Simulation summary

r2SCAN gives a F–F defect pair (F_O–F_O) in rutile TiO2 (in the q = +2 charge state) a mean Bader charge on 4 O atoms at 4.5 Å from the defect centre of -1.14 e.
r2SCAN on r2SCAN+rVV10 geometries gives an O atom (in ClMoO2; bonded to Mo) of reacted MoO2Cl2 (split into ClMoO2 (on F, O and Zn) and Cl (on Zn)) on fluorinated wurtzite ZnO(10-10), with 11.9 F per nm² (adsorbed at a surface density of 0.75 × 10¹⁴ per cm²) (remark: the surface is metastable, as it has a lower form; other products may be lower) a ground-state partial charge on O from Bader analysis of -0.71 e.